{"compound": "InGaAl2O6", "space_group": "No. 146", "system": "under biaxial strain of -2% in the (10-10) plane", "method": "DFT-PBE", "calculated lowest direct bandgap [eV]": 3.236}
{"compound": "rhombohedral potassium metaniobate", "system": "+2% (0001) biaxial strain, out-of-plane dimension fixed", "method": "DFT (LDA)", "calculated lowest direct bandgap [eV]": 3.073}